Task: estimate the harmonic transition-state theory on r2SCAN+rVV10//rev-vdW-DF2 result for the reaction Al(iPr-amd)I* → AlI* + iPr-amd* on Al/Co-terminated CoAl(110) (iPr-amd: N,N'-diisopropylacetamidinate) (remark: the same calculation in rev-vdW-DF2 missed its lab check on barriers; a bond is so stretched that an adsorbate may be little more than its pieces; the program warned about an electronic state; the barrier may be far too high, as the path may not begin at the reactant's lowest pose; the slab's lower magnetic state isn't used).
Answer: log10 of the forward rate coefficient in s⁻¹ at 200 °C -6.4, log10 of the forward rate coefficient in s⁻¹ at 300 °C -3.5 and log10 of the forward rate coefficient in s⁻¹ at 400 °C -1.4

Q: What does harmonic transition-state theory on r2SCAN+rVV10//rev-vdW-DF2 give for the surface reaction CCCHCHC(C)CC_ads → CHCHCC_ads + CCCC_ads over Ru(10-15) (remark: the same calculation in rev-vdW-DF2 missed its lab check on barriers)?
A: The log10 of the forward rate coefficient in s⁻¹ at 200 °C is -0.1, the log10 of the forward rate coefficient in s⁻¹ at 300 °C is 2.3, the log10 of the forward rate coefficient in s⁻¹ at 400 °C is 4.0 and the log10(k_rev/s⁻¹) at 300 °C, per site at unit coverages is 2.0.

Task: estimate the harmonic transition-state theory on r2SCAN+rVV10//rev-vdW-DF2 result for the reaction CHC* + O* → C2* + OH* on the Mo(321) surface (remark: the same calculation in rev-vdW-DF2 missed its lab check on barriers).
Answer: common logarithm of the rate constant of the forward reaction in s⁻¹ per site, at 200 °C and unit coverages -3.3, common logarithm of the rate constant of the forward reaction in s⁻¹ per site, at 300 °C and unit coverages -0.4, common logarithm of the rate constant of the forward reaction in s⁻¹ per site, at 400 °C and unit coverages 1.6 and log10(k_rev/s⁻¹) at 300 °C, per site at unit coverages 3.9

Q: What does harmonic transition-state theory on optB88-vdW//rev-vdW-DF2 give for the reaction Co(tmeda)Cl2* → CoCl2* + tmeda* on Co/Si-terminated CoSi(100) (tmeda: tetramethylethylenediamine) (remark: the same calculation in rev-vdW-DF2 missed its lab check on barriers; no saddle, and the path may rise further)?
A: The log10 of the forward rate coefficient in s⁻¹ at 200 °C is 12.5, the log10 of the forward rate coefficient in s⁻¹ at 300 °C is 12.6, the log10 of the forward rate coefficient in s⁻¹ at 400 °C is 12.7, the log10(k_rev/s⁻¹) at 300 °C, per site at unit coverages is 11.1 and the log10 of the reactive sticking coefficient at 300 °C is 0.0.

Task: estimate the harmonic transition-state theory on optB88-vdW//rev-vdW-DF2 result for the decomposition of the HBr adsorbate to Br and H adatoms on aluminum-terminated Al3Ti(110) (remark: the same calculation in rev-vdW-DF2 missed its lab check on barriers).
Answer: log10 of the forward rate coefficient in s⁻¹ at 200 °C 12.0, log10 of the forward rate coefficient in s⁻¹ at 300 °C 12.0, log10 of the forward rate coefficient in s⁻¹ at 400 °C 12.0, log10(k_rev/s⁻¹) at 300 °C, per site at unit coverages 0.6 and log10 of the reactive sticking coefficient at 300 °C -0.2

Task: estimate the harmonic transition-state theory on rev-vdW-DF2 result for CH2CHCH2(ads) → CH2CCH2(ads) + H(ads) on the Ir(111) surface (remark: this method missed its lab check on barriers).
Answer: log10 of the forward rate coefficient in s⁻¹ at 200 °C 9.6, log10 of the forward rate coefficient in s⁻¹ at 300 °C 10.1, log10 of the forward rate coefficient in s⁻¹ at 400 °C 10.5 and log10(k_rev/s⁻¹) at 300 °C, per site at unit coverages 8.9

Q: What does harmonic transition-state theory on rev-vdW-DF2 give for the rearrangement of adsorbed Ta(NH)F4 to adsorbed Ta(HF)NF3 on the N-terminated (10-11) surface of ε-TaN (remark: this method missed its lab check on barriers)?
A: The log10 of the forward rate coefficient in s⁻¹ at 200 °C is -2.1, the log10 of the forward rate coefficient in s⁻¹ at 300 °C is 0.7, the log10 of the forward rate coefficient in s⁻¹ at 400 °C is 2.7 and the log10 of the reverse rate constant in s⁻¹ at 300 °C is 8.8.

Task: estimate the harmonic transition-state theory on rev-vdW-DF2 result for the reaction CCCHCHCHO* + O* → CCCHCCHO* + OH* on the Cu(111) surface (remark: this method missed its lab check on barriers).
Answer: common logarithm of the rate constant of the forward reaction in s⁻¹ per site, at 200 °C and unit coverages 5.6, common logarithm of the rate constant of the forward reaction in s⁻¹ per site, at 300 °C and unit coverages 6.9, common logarithm of the rate constant of the forward reaction in s⁻¹ per site, at 400 °C and unit coverages 7.7 and log10(k_rev/s⁻¹) at 300 °C, per site at unit coverages 5.0

Task: estimate the harmonic transition-state theory on rev-vdW-DF2 result for the reaction Ir(CH2CHCH2)(CO)* → Ir(CH2CHCH2)* + CO* on Al/Ir-terminated IrAl(110) (remark: this method missed its lab check on barriers).
Answer: log10 of the forward rate coefficient in s⁻¹ at 200 °C 6.0, log10 of the forward rate coefficient in s⁻¹ at 300 °C 7.1, log10 of the forward rate coefficient in s⁻¹ at 400 °C 7.9 and log10(k_rev/s⁻¹) at 300 °C, per site at unit coverages 7.1

Q: What does harmonic transition-state theory on r2SCAN+rVV10//rev-vdW-DF2 give for the reaction SiN(C(CH3)(NCH(CH3)2))(CH(CH3)2)* → iPr-amd* + Si* on Co(0001) (iPr-amd: N,N'-diisopropylacetamidinate) (remark: the same calculation in rev-vdW-DF2 missed its lab check on barriers; its magnetic state may differ from rev-vdW-DF2's; the barrier may be far too high, as the path may not begin at the reactant's lowest pose)?
A: The log10 of the forward rate coefficient in s⁻¹ at 200 °C is 4.2, the log10 of the forward rate coefficient in s⁻¹ at 300 °C is 5.6, the log10 of the forward rate coefficient in s⁻¹ at 400 °C is 6.6 and the log10(k_rev/s⁻¹) at 300 °C, per site at unit coverages is 8.2.

Q: What does harmonic transition-state theory on r2SCAN+rVV10//rev-vdW-DF2 give for CH3CCH(a) → CH2CCH(a) + H(a) on the Si-terminated (10-12) face of TaSi2 (remark: the same calculation in rev-vdW-DF2 missed its lab check on barriers)?
A: The log10 of the forward rate coefficient in s⁻¹ at 200 °C is 6.5, the log10 of the forward rate coefficient in s⁻¹ at 300 °C is 7.5, the log10 of the forward rate coefficient in s⁻¹ at 400 °C is 8.3 and the log10 of the reactive sticking coefficient at 300 °C is 0.0.

Q: What does harmonic transition-state theory on RPBE//rev-vdW-DF2 give for CHNH* → CNH* + H* on Al/Rh-terminated RhAl(110)?
A: The log10 of the forward rate coefficient in s⁻¹ at 200 °C is 2.8, the log10 of the forward rate coefficient in s⁻¹ at 300 °C is 4.7, the log10 of the forward rate coefficient in s⁻¹ at 400 °C is 6.1 and the log10(k_rev/s⁻¹) at 300 °C, per site at unit coverages is -0.3.

Task: estimate the harmonic transition-state theory on RPBE//rev-vdW-DF2 result for Al(CH3)3* → Al(CH3)2* + CH3* on Rh(111) precovered with 6.0 Cl atoms/nm² (slab cell with a surface area of 1.01 nm²) (remark: the layer rearranges into a higher form than its reference, and a lower one may exist; may be too fast, as any rise to the separated fragments isn't counted; the reactant is unbound in this method, so this means little).
Answer: log10 of the forward rate coefficient in s⁻¹ at 200 °C 12.4, log10 of the forward rate coefficient in s⁻¹ at 300 °C 12.4 and log10 of the forward rate coefficient in s⁻¹ at 400 °C 12.4

Q: What does harmonic transition-state theory on rev-vdW-DF2 give for the reaction Al(CH3CH(CH2)CH3)(iPr-amd)* → Al(CH3CH(CH2)CH3)* + iPr-amd* on Al-terminated θ-CuAl2(001) (iPr-amd: N,N'-diisopropylacetamidinate) (remark: this method missed its lab check on barriers; the saddle has no imaginary mode on a rigid slab; DFT didn't follow the whole path)?
A: The log10 of the forward rate coefficient in s⁻¹ at 200 °C is 2.0, the log10 of the forward rate coefficient in s⁻¹ at 300 °C is 4.0, the log10 of the forward rate coefficient in s⁻¹ at 400 °C is 5.4 and the log10(k_rev/s⁻¹) at 300 °C, per site at unit coverages is 3.5.

Task: estimate the harmonic transition-state theory on optB88-vdW//rev-vdW-DF2 result for Al(CH3)F* → AlF* + CH3* on Al-terminated RuAl(100) (remark: the same calculation in rev-vdW-DF2 missed its lab check on barriers).
Answer: log10 of the forward rate coefficient in s⁻¹ at 200 °C 7.0, log10 of the forward rate coefficient in s⁻¹ at 300 °C 8.0, log10 of the forward rate coefficient in s⁻¹ at 400 °C 8.7 and log10(k_rev/s⁻¹) at 300 °C, per site at unit coverages 10.6

Q: What does harmonic transition-state theory on r2SCAN+rVV10//rev-vdW-DF2 give for the elementary step COOH* → CO* + OH* over the Si termination of C49-TiSi2(021) indexed with a < c < b (remark: the same calculation in rev-vdW-DF2 missed its lab check on barriers)?
A: The log10 of the forward rate coefficient in s⁻¹ at 200 °C is 4.4, the log10 of the forward rate coefficient in s⁻¹ at 300 °C is 6.1, the log10 of the forward rate coefficient in s⁻¹ at 400 °C is 7.3 and the log10(k_rev/s⁻¹) at 300 °C, per site at unit coverages is -1.8.

Task: estimate the harmonic transition-state theory on rev-vdW-DF2 result for the reaction Mo((CH3)3CN)* → Mo* + (CH3)3CN* on Si-terminated hexagonal MoSi2(10-11) (remark: this method missed its lab check on barriers; the saddle has no imaginary mode on a rigid slab; the barrier may be too low, as DFT didn't follow the whole path).
Answer: log10 of the forward rate coefficient in s⁻¹ at 200 °C 0.4, log10 of the forward rate coefficient in s⁻¹ at 300 °C 2.5, log10 of the forward rate coefficient in s⁻¹ at 400 °C 4.0 and log10(k_rev/s⁻¹) at 300 °C, per site at unit coverages 7.0

Q: What does harmonic transition-state theory on r2SCAN+rVV10//rev-vdW-DF2 give for the elementary step *Hf(NH)I → *Hf(HI)N on the Hf/N-terminated (100) surface of HfN (remark: the same calculation in rev-vdW-DF2 missed its lab check on barriers; the program warned about an electronic state)?
A: The log10 of the forward rate coefficient in s⁻¹ at 200 °C is -23.9, the log10 of the forward rate coefficient in s⁻¹ at 300 °C is -17.3, the log10 of the forward rate coefficient in s⁻¹ at 400 °C is -12.7 and the log10 of the reverse rate constant in s⁻¹ at 300 °C is 10.4.

Q: What does harmonic transition-state theory on RPBE//rev-vdW-DF2 give for the reaction SiH2OC(CH3)(CHC(CH3)(O))* → SiHOC(CH3)(CHC(CH3)(O))* + H* on Sc/Si-terminated ScSi(010) (axes c < a < b) (remark: the program warned about an electronic state; the barrier may be too low, as DFT didn't follow the whole path)?
A: The log10 of the forward rate coefficient in s⁻¹ at 200 °C is 8.2, the log10 of the forward rate coefficient in s⁻¹ at 300 °C is 9.0, the log10 of the forward rate coefficient in s⁻¹ at 400 °C is 9.6 and the log10(k_rev/s⁻¹) at 300 °C, per site at unit coverages is 6.5.

Task: estimate the harmonic transition-state theory on optB88-vdW//rev-vdW-DF2 result for the reaction Si(CH3)(OC(CH3)(CHC(CH3)(O)))* → acac* + SiCH3* on Ni(111) (acac: acetylacetonate) (remark: the same calculation in rev-vdW-DF2 missed its lab check on barriers; the saddle has no imaginary mode on a rigid slab).
Answer: log10 of the forward rate coefficient in s⁻¹ at 200 °C 5.2, log10 of the forward rate coefficient in s⁻¹ at 300 °C 6.5, log10 of the forward rate coefficient in s⁻¹ at 400 °C 7.4 and log10(k_rev/s⁻¹) at 300 °C, per site at unit coverages 9.2

Task: estimate the harmonic transition-state theory on optB88-vdW//rev-vdW-DF2 result for CH2CHCH* → C2H2* + CH2* on Si-terminated CoSi2(111) (remark: the same calculation in rev-vdW-DF2 missed its lab check on barriers).
Answer: log10 of the forward rate coefficient in s⁻¹ at 200 °C 2.9, log10 of the forward rate coefficient in s⁻¹ at 300 °C 4.6, log10 of the forward rate coefficient in s⁻¹ at 400 °C 5.9 and log10(k_rev/s⁻¹) at 300 °C, per site at unit coverages 4.4

Q: What does harmonic transition-state theory on RPBE//rev-vdW-DF2 give for the reaction chd* → cyclo[CH2CHCHCHCHCH]* + H* on Ru/Si-terminated CsCl-type RuSi(110) (chd: 1,3-cyclohexadiene)?
A: The log10 of the forward rate coefficient in s⁻¹ at 200 °C is 4.8, the log10 of the forward rate coefficient in s⁻¹ at 300 °C is 6.3, the log10 of the forward rate coefficient in s⁻¹ at 400 °C is 7.3, the log10(k_rev/s⁻¹) at 300 °C, per site at unit coverages is 8.2 and the log10 of the reactive sticking coefficient at 300 °C is -12.1.

Q: What does harmonic transition-state theory on RPBE//rev-vdW-DF2 give for HCl(ad) → Cl(ad) + H(ad) on PtSi(011) (Si termination, b < a < c)?
A: The log10 of the forward rate coefficient in s⁻¹ at 200 °C is 10.6, the log10 of the forward rate coefficient in s⁻¹ at 300 °C is 10.8, the log10 of the forward rate coefficient in s⁻¹ at 400 °C is 10.9, the log10(k_rev/s⁻¹) at 300 °C, per site at unit coverages is -4.6 and the log10 of the reactive sticking coefficient at 300 °C is -3.9.

Task: estimate the harmonic transition-state theory on r2SCAN+rVV10//rev-vdW-DF2 result for the reaction CH2CH(a) → C2H2(a) + H(a) on RhSi(011) in the MnP structure with Si termination (axes b < a < c) (remark: the same calculation in rev-vdW-DF2 missed its lab check on barriers).
Answer: log10 of the forward rate coefficient in s⁻¹ at 200 °C 1.5, log10 of the forward rate coefficient in s⁻¹ at 300 °C 3.2, log10 of the forward rate coefficient in s⁻¹ at 400 °C 4.5 and log10(k_rev/s⁻¹) at 300 °C, per site at unit coverages 3.8

Q: What does harmonic transition-state theory on rev-vdW-DF2 give for the reaction AlBrI3* → AlI3* + Br* on Al/Sc-terminated Al3Sc(111) (remark: this method missed its lab check on barriers; a lower path, on which other bonds change too, may exist)?
A: The log10 of the forward rate coefficient in s⁻¹ at 200 °C is 3.7, the log10 of the forward rate coefficient in s⁻¹ at 300 °C is 5.3, the log10 of the forward rate coefficient in s⁻¹ at 400 °C is 6.4 and the log10(k_rev/s⁻¹) at 300 °C, per site at unit coverages is -3.1.

Q: What does harmonic transition-state theory on optB88-vdW//rev-vdW-DF2 give for the reaction TiHCl* → TiCl* + H* on N/Ti-terminated TiN(100) (remark: the same calculation in rev-vdW-DF2 missed its lab check on barriers; the saddle has no imaginary mode on a rigid slab)?
A: The log10 of the forward rate coefficient in s⁻¹ at 200 °C is -3.4, the log10 of the forward rate coefficient in s⁻¹ at 300 °C is -0.6, the log10 of the forward rate coefficient in s⁻¹ at 400 °C is 1.4 and the log10(k_rev/s⁻¹) at 300 °C, per site at unit coverages is 10.4.

Q: What does harmonic transition-state theory on optB88-vdW//rev-vdW-DF2 give for the reaction NiCp(NO)* → Ni(Cp)* + NO* on Ni-terminated δ-Ni2Si(100) (axes b < a < c) (remark: the same calculation in rev-vdW-DF2 missed its lab check on barriers)?
A: The log10 of the forward rate coefficient in s⁻¹ at 200 °C is 7.7, the log10 of the forward rate coefficient in s⁻¹ at 300 °C is 8.8, the log10 of the forward rate coefficient in s⁻¹ at 400 °C is 9.6, the log10(k_rev/s⁻¹) at 300 °C, per site at unit coverages is 7.9 and the log10 of the reactive sticking coefficient at 300 °C is 0.0.

Task: estimate the harmonic transition-state theory on r2SCAN+rVV10//rev-vdW-DF2 result for the decomposition of the NH adsorbate to H and N adatoms on aluminum-terminated Al3Ta(110) (remark: the same calculation in rev-vdW-DF2 missed its lab check on barriers).
Answer: log10 of the forward rate coefficient in s⁻¹ at 200 °C -4.3, log10 of the forward rate coefficient in s⁻¹ at 300 °C -1.2, log10 of the forward rate coefficient in s⁻¹ at 400 °C 1.0 and log10(k_rev/s⁻¹) at 300 °C, per site at unit coverages 7.3

Task: estimate the harmonic transition-state theory on r2SCAN+rVV10//rev-vdW-DF2 result for CH3I(a) → CH3(a) + I(a) on the Si-terminated (111) face of NiSi2 (remark: the same calculation in rev-vdW-DF2 missed its lab check on barriers).
Answer: log10 of the forward rate coefficient in s⁻¹ at 200 °C 5.7, log10 of the forward rate coefficient in s⁻¹ at 300 °C 6.8, log10 of the forward rate coefficient in s⁻¹ at 400 °C 7.5, log10(k_rev/s⁻¹) at 300 °C, per site at unit coverages -11.5 and log10 of the reactive sticking coefficient at 300 °C -4.9

Q: What does harmonic transition-state theory on RPBE//rev-vdW-DF2 give for WOBr2(ads) → WOBr(ads) + Br(ads) on the W(110) surface (remark: an earlier saddle may be higher)?
A: The log10 of the forward rate coefficient in s⁻¹ at 200 °C is 13.0, the log10 of the forward rate coefficient in s⁻¹ at 300 °C is 13.1, the log10 of the forward rate coefficient in s⁻¹ at 400 °C is 13.1 and the log10(k_rev/s⁻¹) at 300 °C, per site at unit coverages is 3.0.

Q: What does harmonic transition-state theory on RPBE//rev-vdW-DF2 give for the elementary step MoO(NH)* → MoO* + NH* on the Mo/N termination of β-Mo2N(001)?
A: The log10 of the forward rate coefficient in s⁻¹ at 200 °C is -6.2, the log10 of the forward rate coefficient in s⁻¹ at 300 °C is -2.8, the log10 of the forward rate coefficient in s⁻¹ at 400 °C is -0.5 and the log10(k_rev/s⁻¹) at 300 °C, per site at unit coverages is 6.5.